Calculated properties

crystal & symmetry & method & result \\
\hline
Y2MnNi2 & Immm & r2SCAN & (ρλ)_max (worst transport axis) 25.6 ×10⁻¹⁶ Ω m² \\
CoHf$_{6}$Ge$_{2}$ & No. 189 & r2SCAN & (ρλ)_max (worst transport axis) 29.0 ×10⁻¹⁶ Ω m² \\
Mg$_{3}$Sc$_{2}$Y$_{3}$ & No. 71 & r2SCAN & (ρλ)_max (worst transport axis) 36.2 ×10⁻¹⁶ Ω m²; spin polarisation of the current -6 % \\
Mn$_{4}$WNb & No. 164 & r2SCAN & (ρλ)_max (worst transport axis) 38.6 ×10⁻¹⁶ Ω m² \\
ZrSc$_{2}$N & No. 71 & r2SCAN & (ρλ)_max (worst transport axis) 23.0 ×10⁻¹⁶ Ω m² \\
Ca2Mg2In2N & I41/amd & r2SCAN & (ρλ)_max (worst transport axis) 51.8 ×10⁻¹⁶ Ω m² \\
InRhCa$_{4}$ & No. 15 & r2SCAN & (ρλ)_max (worst transport axis) 45.9 ×10⁻¹⁶ Ω m² \\
CuPt$_{5}$W$_{4}$ & No. 123 & r2SCAN & (ρλ)_max (worst transport axis) 23.1 ×10⁻¹⁶ Ω m² \\
Ga$_{2}$Pt$_{2}$Ba & No. 129 & r2SCAN & (ρλ)_max (worst transport axis) 44.4 ×10⁻¹⁶ Ω m² \\
NiZr$_{2}$GeSi & No. 12 & r2SCAN & (ρλ)_max (worst transport axis) 24.3 ×10⁻¹⁶ Ω m² \\
InIr$_{2}$Y$_{6}$ & No. 71 & r2SCAN & (ρλ)_max (worst transport axis) 47.1 ×10⁻¹⁶ Ω m² \\
Fe$_{5}$Zr & No. 191 & r2SCAN & (ρλ)_max (worst transport axis) 14.4 ×10⁻¹⁶ Ω m²; spin polarisation of the current 24 % \\